Computed values

With HSE06, we obtain for BaCuAuP4 [Fdd2] (remark: doubtful: it includes the strain energy of another functional's geometry) an energy of mixing from BaAu2P4 and BaCu2P4 in the Fddd structure of -2.084 meV/atom.